Calculated properties

optB86b-vdW gives R-stacked bilayer WS2 sliding from the AbA BcB to the AbA CaC configuration (ε_xx = ε_yy = -4%, atomic planes listed from the bottom, A/B/C for anions and a/b/c for cations) (remark: not checked against measurements; sensitive to the choice of valence shells) a layer-layer binding energy of 25.60 meV Å⁻², a sliding barrier ΔE of 12.20 meV per unit cell, a barrier height per unit area along the sliding path of 1.523 meV Å⁻² and a critical shear stress for interlayer sliding of 438 MPa.

DFT-LDA predicts that antiparallel BL PtS2 in the AbC AcB → AbC BaC sliding transition (ε_xx = ε_yy = +2%, atomic planes listed from the bottom, A/B/C for anions and a/b/c for cations) (remark: not checked against measurements; the LDA lacks long-range dispersion) has a layer-layer binding energy of 15.48 meV Å⁻².

DFT-LDA gives a 5-layer stack of MoS2 in AbA CaC BcB CbC BcB stacking (stacking listed bottom to top, anions in uppercase) (remark: not checked against measurements; the LDA lacks long-range dispersion) an interlayer E_bind (per interface) of 12.73 meV Å⁻².

rev-vdW-DF2 gives antiparallel BL HfS2 in the AbC AcB → AbC BaC sliding transition (ε_xx = ε_yy = -2%, atomic planes listed from the bottom, A/B/C for anions and a/b/c for cations) (remark: not checked against measurements; sensitive to the choice of valence shells) a layer-layer binding energy of 18.72 meV Å⁻², a sliding barrier ΔE of 11.22 meV per unit cell, a barrier height per unit area along the sliding path of 1.031 meV Å⁻² and a critical shear stress for interlayer sliding of 253 MPa.

r²SCAN+rVV10 gives a 5-layer stack of BN in Ab Bc Ab Ca Ac stacking (stacking listed bottom to top, anions in uppercase) (remark: not checked against measurements) an interlayer E_bind (per interface) of 21.49 meV Å⁻², a change in electrostatic potential from the bottom vacuum to the top vacuum of -129.2 mV and a vertical 2D polarization (up is positive) of -1.144 pC/m.

r²SCAN+rVV10 predicts that the ZrS2/Ga2Se3 heterobilayer with polar α-In2Se3-type Ga2Se3 (1×1 stacked on 1×1, lattice mismatch accommodated by straining the polar layer, polarized away from ZrS2 with its sixfold-coordinated side in contact) (remark: not checked against measurements) has a layer-layer binding energy of 17.44 meV Å⁻², a van der Waals gap (distance between facing atomic planes) of 3.100 angstrom and an areal density of electrons transferred from the polar layer to ZrS2 of 1.17 ×10¹² cm⁻².

rev-vdW-DF2 predicts that a bilayer of α-In2Se3 (fourfold side down) sliding from AbBcA BaAcB to AbBcA CbBaC stacking (sites lettered from the bottom, anions in capitals) (remark: not checked against measurements; rough, as the gap is nearly or fully closed; a layer's own planes slip at some shifts, so it may keep its form only by symmetry; sensitive to the choice of valence shells) has an interlayer binding energy (in AbBcA CbBaC stacking) of 16.99 meV/Å² and a peak interlayer shear stress (out of AbBcA CbBaC stacking) of 353 MPa.

DFT-LDA predicts that a 5-layer stack of WSe2 in AbA CaC AbA BaB AbA stacking (stacking listed bottom to top, anions in uppercase) (remark: not checked against measurements; the LDA lacks long-range dispersion) has an interlayer E_bind (per interface) of 12.93 meV Å⁻².

DFT-LDA gives an antiparallel bilayer of MoSi2N4 sliding from AbBcBbA BaAcAaB to AbBcBbA CbBaBbC stacking (stacking listed bottom to top, anions in uppercase) (remark: not checked against measurements; the LDA lacks long-range dispersion) an interlayer binding energy (in AbBcBbA BaAcAaB stacking) of 11.87 meV/Å².

r²SCAN+rVV10 gives a 6-layer stack of H-MoTe2 in AbA BcB AbA BcB AbA BcB stacking (sites lettered from the bottom, anions in capitals) (remark: not checked against measurements) an interlayer E_bind (per interface) of 21.69 meV Å⁻², a change in electrostatic potential from the bottom vacuum to the top vacuum of -51.5 mV and a vertical 2D polarization (up is positive) of -0.456 pC/m.

rev-vdW-DF2 gives a bilayer of H-WSTe (Te-W-S from the bottom) on WSe2 sliding from AbA BcB to AbA CaC stacking (sites lettered from the bottom, anions in capitals, strained to a common lattice) (remark: not checked against measurements; sensitive to the choice of valence shells) an interlayer binding energy E_b (AbA CaC stacking) of 23.11 meV Å⁻², an interlayer sliding barrier starting from the AbA CaC configuration of 19.84 meV per unit cell, an area-normalized sliding barrier from the AbA CaC state of 2.076 meV Å⁻², a sliding barrier (out of AbA BcB stacking) of 11.75 meV per unit cell and a peak interlayer shear stress on sliding from AbA CaC stacking of 516 MPa.

rev-vdW-DF2 predicts that an antiparallel bilayer of PtS2 on H-MoTe2 sliding from AbA BaC to AbA CbA stacking (stacking notation starts at the bottom, capitals mark anions, common in-plane lattice imposed on the layers) (remark: not checked against measurements; sensitive to the choice of valence shells) has an interlayer binding energy E_b (AbA BaC stacking) of 21.75 meV Å⁻², an interlayer sliding barrier starting from the AbA BaC configuration of 26.07 meV per unit cell, an area-normalized sliding barrier from the AbA BaC state of 2.410 meV Å⁻², a sliding barrier (out of AbA CbA stacking) of 17.31 meV per unit cell and a peak interlayer shear stress on sliding from AbA BaC stacking of 523 MPa.